{"formula": "CsCo4Cl8", "sg": "P3", "xc": "r2SCAN+U+rVV10", "ΔHf [eV atom⁻¹]": -1.1}
{"formula": "NOCl", "sg": "P2_1/c", "xc": "r2SCAN+rVV10", "ΔHf [eV atom⁻¹]": -0.1}
{"formula": "BaLa4Mn5O15", "sg": "C2/m", "xc": "r2SCAN+U", "ΔHf [eV atom⁻¹]": -2.9}
{"formula": "CrPaAsO6", "sg": "P-31c", "xc": "r2SCAN+U", "ΔHf [eV atom⁻¹]": -2.3}
{"formula": "CaLa3Ni14", "sg": "R3m", "xc": "r2SCAN", "ΔHf [eV atom⁻¹]": -0.2}
{"formula": "Rb2Pm2PaSe6", "sg": "C2/m", "xc": "r2SCAN+rVV10", "ΔHf [eV atom⁻¹]": -1.9}
{"formula": "CePt3B", "sg": "P4mm", "xc": "r2SCAN", "ΔHf [eV atom⁻¹]": -1.0}
{"formula": "IrPTe", "sg": "Pmn2_1", "xc": "r2SCAN", "ΔHf [eV atom⁻¹]": -0.5}
{"formula": "TlAgMnBr5", "sg": "C2/c", "xc": "r2SCAN+U+rVV10", "ΔHf [eV atom⁻¹]": -0.8}
{"formula": "Hf2Rh6C", "sg": "Fm-3m", "xc": "r2SCAN", "ΔHf [eV atom⁻¹]": -0.8}
{"formula": "Cs2Sr2NpO6", "sg": "C2/m", "xc": "r2SCAN+U", "ΔHf [eV atom⁻¹]": -2.8}
{"formula": "K3Sc3CrTe8", "sg": "R-3m", "xc": "r2SCAN+rVV10", "ΔHf [eV atom⁻¹]": -1.2}
{"formula": "La5Pt2In", "sg": "I4/mcm", "xc": "r2SCAN", "ΔHf [eV atom⁻¹]": -0.9}
{"formula": "HfZrFeCu", "sg": "F-43m", "xc": "r2SCAN", "ΔHf [eV atom⁻¹]": -0.1}
{"formula": "V4AlSn", "sg": "Cmmm", "xc": "r2SCAN", "ΔHf [eV atom⁻¹]": -0.2}
{"formula": "C6H13N3O9S2", "sg": "P-1", "xc": "r2SCAN+rVV10", "ΔHf [eV atom⁻¹]": -0.7}